Crystal; Symmetry; System; Theory; Remark; Result
In3GaSe4; Cmmm; -; DFT-PBEsol; -; density of states within about 0.2 eV of the Fermi energy 0.384 states/eV per atom
CoNiSi₄; R3̄m; uniaxial strain ε = -1.5% along [0001]; DFT-PBEsol; -; "density of states within about 0.2 eV of the Fermi energy 0.179 states/eV per atom; ΔE vs. the undeformed cell 2.683 meV/atom"
Si₃C₂; R3m; fixed Ge₃C₂ cell; DFT (LDA); doubtful; density of states within about 0.2 eV of the Fermi energy 0.248 states/eV per atom
CuCdS₂; P4̄m2; -; DFT (LDA); -; "density of states within about 0.2 eV of the Fermi energy 0.682 states/eV per atom; mean carrier speed at the Fermi energy 3.419 10⁵ m/s; VRH shear modulus G 12.57 GPa; Hill-averaged Young's modulus 36.02 GPa; stiffness matrix element C11 118.5 GPa; stiffness matrix element C12 65.67 GPa"